First-principles data

- Ca3 N8 Nb1 Ta3 (R3̄m): r²SCAN N(EF) with SOC 0.22 per eV per atom, E_coh with spin-orbit coupling 6.26 eV/atom
- Ba3 N3 Os1 (P6₃/m): r²SCAN shifted to the HSE06 gap long-wavelength index of refraction 3.85, high-frequency dielectric constant ε∞ 14.9, real refractive index (589 nm) 2.19, long-wavelength refractive-index anisotropy 0.129, birefringence at 589 nm 0.115, direct-transition absorption onset at α = 1 × 10⁴ cm⁻¹ 0.54 eV
- Os2 P2 Sr1 (I4/mmm): r²SCAN bare conduction-electron plasma energy Ep 3.68 eV, lowest of the three principal unscreened plasma energies 3.13 eV, position of the lowest plasmon resonance 18.27 eV, percentage of solar radiation absorbed by an opaque slab 56 %, T_lum (film thickness 10 nm) 41 %, width of the hyperbolic frequency range 0.00 eV
- BaLaCuTeSe2 (Cmcm): r²SCAN+rVV10 (remark: elastically unstable) ρ_calc 5.70 g/cm3